DFT results

CsNbTe4Tl2 (100) (space group I-42m) (20.5 Å thick film) was studied in HSE, where its mean distance to the nearest neighbour equals 2.936 Å, its distance between the film's outermost nuclei equals 19.79 Å and its shortest distance between two atoms equals 2.580 Å.
Within BEEF-vdW, a cadmium-for-titanium substitution in H-phase AlCTi2 (site fraction 1/16) is found to have a density of states within about 0.4 eV of the Fermi level of 0.485 states/eV per atom.
Within HISS, the (10-10) surface of SrAgCu2Sb2 (space group P-3m1) (15.2 Å film) is found to have a calculated band gap of 0.00 eV.
Fe2CoPt5Ni4 (space group P1) was studied in GGA-PBEsol, where its net moment equals 1.00 μB/atom.
Within GGA-PBEsol, Cl2Cs2I2Sn (space group I4/mmm) is found to have a lowest optical phonon at the zone centre (negative if imaginary) of 25.46 cm⁻¹.
Ni2PtZn3Zr3 (10-10) (space group P-62m) (6.0 Å thick film) was studied in r²SCAN+rVV10, where its surface energy equals 2.46 J/m2.
Within r²SCAN, P substituting for S (next to 6 Ca) in Ca2MgS3 (space group P-3m1) (1 in 12) (remark: doubtful) is found to have a largest spin moment on one atom of 0.559 μB.
Within GGA-PBEsol, CaO2 (001) (space group Immm) (11.4 Å thick film) is found to have an ionization energy of 3.82 eV.
Within vdW-DF2, a calcium-for-lanthanum substitution (site 2 of 2) in CoIrLa6Pt2 (space group R3) (site fraction 1/24) is found to have a density of states within about 0.4 eV of the Fermi level of 0.796 states/eV per atom.
NbNi4Ta3 (space group I4mm) was studied in MACE-MPA-0 (machine-learned potential), where its transverse speed of sound in a polycrystal equals 2.231 km/s and its elastic Debye temperature equals 305.1 K.
The (010) surface of V3Al (space group Cmmm) (8.5 Å film) was studied in HSE, where its work function equals 4.67 eV.
Within r²SCAN+rVV10, a hafnium-for-scandium substitution in CrMgS4Sc (space group Imma) (site fraction 1/4) (remark: doubtful: the moment doesn't fit the electron count, so bands are partly filled on this k-mesh) is found to have a net spin moment of the cell of 12.79 μB and a largest spin moment on one atom of 3.056 μB.
Within GGA-PBEsol, a (001)-oriented film of Ag2Pd3Pt (thickness ≈ 8 Å, indices referred to the ordered cell, Cd substituted for the outermost Ag) is found to have a mean distance to the nearest neighbour of 2.708 Å, a height between the outermost atoms of 7.027 Å and a distance from a replaced site to the nearest atom of the rest of the film of 2.736 Å.
Ir2SnU2 (space group P4/mbm) was studied in HSE, where its density of states within about 0.2 eV of the Fermi level equals 0.523 states/eV per atom, its spin polarisation near the Fermi level equals 26.22 % and its largest spin moment on one atom equals 1.901 μB.
CrRh6Sn (space group P4/mmm) was studied in PBEsol+DMFT, where its largest lasting moment of a d shell in the paramagnet equals 1.168 μB and its largest instantaneous moment of a d shell equals 2.423 μB.
Within GGA-PBEsol, La3Li3Bi2Sb2 (space group I-4) is found to have an energy of formation of -0.84 eV/atom.
Within PET-OMat-S (machine-learned potential), CoMo3Ni2Si3 (space group Imm2) is found to have a volume of 14.6 Å³/atom.
Within r²SCAN+rVV10, a phosphorus-for-selenium substitution (next to 3 Zr) in PtSe2Te2Zr (space group P3m1) (site fraction 1/8) (remark: doubtful: it includes the strain energy of another functional's geometry) is found to have a substitution energy of 1.31 eV.
A neutral platinum vacancy in AgAl3NiPt (space group P3m1) (24-atom host supercell, chemical potentials taken from the elemental phases) was studied in PET-OMAD-S (machine-learned potential), where its defect formation energy equals 1.26 eV.
Within r²SCAN, As2BiY3 (10-10) (space group P-3m1) (3.6 Å thick film) is found to have a surface energy of 1.41 J/m2.
A bismuth-for-cadmium substitution in rhombohedral CdO3Sn (site fraction 1/8) was studied in r²SCAN, where its lattice constant a equals 5.514 Å, its lattice constant c equals 15.17 Å, its mean distance from the doped site to its 6 nearest neighbours equals 2.384 Å and its change in volume per atom equals 2.379 %.
Within GGA-PBEsol, AgCu2Al2 (space group P4/mbm) is found to have a density of states within about 0.2 eV of the Fermi level of 0.261 states/eV per atom.
Within r²SCAN+SOC, Al4Ga2La (100) (space group Cmmm) (6.3 Å thick film) (remark: doubtful) is found to have a density of states within about 0.2 eV of the Fermi level of 0.482 states/eV per atom.
Within SevenNet-l3i5 (machine-learned potential), neutral lithium at an interstitial site in BrClP2Sr4 (space group P2/m) (32-atom host supercell, chemical potentials taken from the elemental phases) is found to have a defect formation energy of 0.27 eV.